When CrB-type yttrium monosilicide (space group Cmcm) ((100) in-plane biaxial strain of +1.5%) is calculated with HSE06 hybrid DFT, the calculated band gap is 0.00 eV. Experimentally, unstrained YSi (Cmcm) has a band gap of 0 eV (metallic, no gap).